Q: What does PET-OMAD-S (machine-learned potential) give for Sc$_3$Rh$_2$Al (P4/mmm)?
A: The shear modulus (Hill average) is 36.40 GPa, the Young's modulus (Hill average) is 98.32 GPa, the elastic constant C11 is 134.7 GPa, the elastic constant C12 is 114.1 GPa, the elastic constant C13 is 89.20 GPa and the elastic constant C33 is 136.0 GPa.

Q: What does HSE12 give for Mo-site Sc (Sc$_{\mathrm{Mo}}$) (site 3 of 3) in TiMo$_3$S$_7$Te (P3m1) (1 in 9)?
A: The net spin moment of the cell is 2.602 μB and the largest spin moment on one atom is 0.555 μB.

Q: What does rVV10 give for tetragonal perovskite SnTiO$_3$ (P4mm)?
A: The elastic constant C13 is 52.98 GPa, the elastic constant C33 is 56.32 GPa, the elastic constant C44 is 29.44 GPa and the Poisson's ratio (Hill average) is 0.275.

Task: estimate the DFT-PBEsol result for Ca$_4$CdAu$_3$Zn$_8$ (Cm).
Answer: density 7.474 g/cm³, mean distance to the nearest neighbour 2.693 Å, lattice constant a 9.079 Å, lattice constant b 13.49 Å, lattice constant c 5.515 Å and β of the conventional cell 114.2 °

Q: What does vdW-DF-cx give for TiPtAu (I4mm)?
A: The density of states within about 0.4 eV of the Fermi level is 0.475 states/eV per atom.

Task: estimate the B1WC result for brownmillerite Sr2In2O5 (Ima2).
Answer: calculated widest gap near the Fermi level 2.194 eV and calculated gap between filled and empty levels 2.194 eV

Q: What does DFT-HSE06 give for the (100) surface of Co4PtNi8 (C2/m) (3.9 Å film)?
A: The magnetic moment is 1.26 μB per atom.

Q: What does SevenNet-0 (machine-learned potential) give for the (101) facet of Nb$_4$MoGe$_3$ (I4/mcm) (9.0 Å film)?
A: The surface energy is 1.61 J/m².

Task: estimate the DFT-PBEsol result for a film with its surfaces parallel to the (010) planes of Sc$_3$Ta$_2$NbC$_6$ (about 14 Å thick ({11-20} on the underlying hexagonal axes), with Hf for the outermost Sc).
Answer: mean distance to the nearest neighbour 2.175 Å, height between the outermost atoms 12.70 Å and distance from a replaced site to the nearest atom of the rest of the film 2.173 Å

Task: estimate the DFT-PBEsol result for Co-site Fe (Fe$_{\mathrm{Co}}$) in Ti$_2$Mn$_2$IrCoGe$_2$ (P-4m2) (1 in 4).
Answer: substitution energy -0.01 eV

Task: estimate the DFT-PBEsol result for a neutral Se interstitial (Se$_{\mathrm{i}}$) in Sc$_4$BiSe$_3$ (Pmmm) (32-atom cell, from the pure elements).
Answer: formation energy 1.68 eV

Task: estimate the EAM (force field) result for W4Ta7Mo5 (P-43m).
Answer: shear modulus (Hill average) 99.55 GPa, Young's modulus (Hill average) 261.7 GPa, highest zone-centre vibration of the computed cell 234.2 cm⁻¹, energy of mixing from WMo3 and WTa3 in the Fm-3m structure -36.31 meV/atom, Poisson's ratio (Hill average) 0.314 and longitudinal speed of sound in a polycrystal 4.869 km/s